AlCuPt [P-3m1], (11-20) surface, 4.2 Å thin film; rev-vdW-DF2 (remark: doubtful: it includes the strain energy of another functional's geometry); γ_surf 1.60 J m⁻²
ZnCa [Pm-3m], (101) surface, 10.2 Å thin film; LDA; electronic DOS in a window of about ±0.2 eV centered on the Fermi energy 0.852 states/eV per atom
ZrHf2N2 [R3m], H_N (next to 3 Hf and 3 Zr), substituted fraction x = 1/14; r2SCAN; energy of substitution 3.78 eV
FePtMn2Ni4 [Amm2]; PET-OMat-S (machine-learned potential); volume 12.1 A^3/atom
Cr4TaSc [F-43m], Mo_Ta, doped with 25% molybdenum; r2SCAN; electronic DOS in a window of about ±0.4 eV centered on the Fermi energy 0.564 states/eV per atom
AlIrLu [P-62m]; PBEsol; electronic DOS in a window of about ±0.2 eV centered on the Fermi energy 0.602 states/eV per atom
ZnCrAlS4 [Imma]; r2SCAN; a 7.068 angstrom; unit cell dimension b 7.082 angstrom; cell parameter along the c axis 10.01 angstrom
CuPt2Co [R3m]; PBEsol (remark: without LO-TO splitting); highest optical phonon frequency at Γ 275 cm-1
Co2C [Pnnm], (110) surface, 6.1 Å thin film; PBEsol; electronic DOS in a window of about ±0.2 eV centered on the Fermi energy 1.140 states/eV per atom; electron spin polarization in an energy window around E_F -54.07 %; maximum spin magnetic moment on a single atom 1.015 Bohr magnetons
Ga2VNb3C2 [P3m1]; PBEsol; min. optical phonon freq. at Γ (imag. as negative) 86.82 cm-1
V11Ru [Immm], (001) surface, 18.7 Å film; HSE06 (remark: doubtful: it includes the strain energy of another functional's geometry); γ_surf 2.88 J m⁻²
Ag3MnS4 [I-42m], (100) surface, 8.4 Å thin film; r2SCAN; γ_surf 0.42 J m⁻²